## bare W(110), surface W atom (bonded to 10 W, and to 2 C of the adsorbate; level with the adsorbate-free surface's top heavy atom; one of 2 alike) beside intact adsorbed HfCp(NMe2)3, coverage 0.88 per nm²
RPBE ΔSCF on r2SCAN+rVV10 geometries results
remark: its lab check passed, but had no case like this; partly dissociated, with a bond stretched by over 18%
binding energy of the W 4f7/2 photoemission line (zero at the Fermi level, calibrated using one measured line): 31.02 eV
W 4f7/2 BE shift from the substrate signal: -0.37 eV